MgO in Fm-3m, Al on Mg's site next to N on O's site, charge +1, spin 1/2, about C2v symmetry, nucleus: Mg with 5 O at 2.10 to 2.11 Å and 1 N at 2.24 Å, 2.24 Å from the atom with the most spin by r2SCAN on HSE06 geometries -> e²qQ/h for ²⁵Mg 0.67 MHz, Voronoi atomic spin population ρ -0.004 electrons
a-HfAl2O5, reaction Al-O + H2 → Al-H + H-O of one molecule with one Al-O bond, at a representative 1.79 Å Al–O bond, attacked Al coordinated by 4 O, leaving O by 2 Al and 2 Hf at 107°, 109° and 110° to the bond by PBE0-D3(BJ) on r2SCAN+rVV10 geometries (remark: the same calculation in r2SCAN+rVV10 missed its lab check on reaction energies; a learned potential made the glass; other bonds change too; the search is unsure in glasses with a metal; the attacked bond doesn't fully break) -> reaction energy ΔE referenced to the isolated molecule and the bare glass, negative if favorable 1.84 eV
tetragonal (P42/nmc) Hf0.5Zr0.5O2 with Li on 6.25% of the cation sites and compensating vacancies on 4.69% of the O sites, stress-free, one quasi-random Hf15Zr15Li2O61 cell by r2SCAN+rVV10 (remark: not checked against measurements; the tetragonal cell is distorted, and is tetragonal only on average; nearer to cubic than to tetragonal) -> calculated electronic band gap (counting any defect levels) 4.39 eV
rutile germanium oxide in P4_2/mnm, Tc_Ge, charge 0, spin 3/2, about D2h symmetry, nucleus: O with 2 Ge at 1.86 Å and 1 Tc at 1.98 Å, 1.98 Å from the atom with the most spin, mean of 2 alike by PBEsol on HSE06 geometries -> a_iso(¹⁷O) 2.16 MHz, anisotropic ¹⁷O hyperfine coupling constant b (A∥ = a + 2b) -2.82 MHz, nuclear quadrupole coupling constant of ¹⁷O 6.82 MHz, Voronoi atomic spin population ρ 0.086 electrons
substitutional defect As_Mo in an unsupported 2H-MoS2 sheet one monolayer thick by DFT-HSE06 (remark: a lower bound, as the guest's own compounds aren't counted; not checked against measurements) -> zero-charge defect formation energy, molybdenum-rich growth conditions, solid As as reference phase 6.15 eV, zero-charge defect formation energy, sulfur-rich growth conditions, solid As as reference phase 3.23 eV
single Ni impurity atom in a borosilicate glass of composition four B to 15 Si, total charge +1, E_F halfway between the band edges, sample mean over cells with the metal at each cell's lowest-energy site by PBEsol on r2SCAN geometries (remark: not checked against measurements; the glass is a bond-switching model) -> incorporation energy with respect to bulk Ni 3.15 eV, solution energy relative to an isolated Ni atom -2.31 eV
hydrogen-covered germanium (111), band of the bend of GeH bonded to three Ge (2 modes per cell) at the reacting site before the step AsH3(g) + H* → AsH2* + H2(g) (at a surface Ge atom), supercell cross-section 1.2 nm² by r2SCAN+rVV10 (remark: not checked against measurements) -> IR band intensity per simulation cell (electric field along the surface normal) 0.0 km/mol
bare Ir(111), ordered monolayer of the alkyne C6H10 (R-C≡CH → RCC* + ½ H2, R = butyl), 3.93 molecules per nm², 1 per cell by rev-vdW-DF2 (remark: this kind of calculation missed its lab check; such changes were mostly too negative) -> ΔWF upon coating -1.89 eV